First-principles data

Calculations on hole transport in Ga3ZnON3 (space group P1, no. 1) with HSE06 with spin–orbit coupling yield a 900 K Seebeck coefficient when doped to 1e+18 carriers per cubic centimeter of 780 uV/K, a 900 K Seebeck coefficient when doped to 1e+19 carriers per cubic centimeter of 582 uV/K, a 900 K Seebeck coefficient when doped to 1e+20 carriers per cubic centimeter of 385 uV/K and a 900 K Seebeck coefficient when doped to 1e+21 carriers per cubic centimeter of 200 uV/K.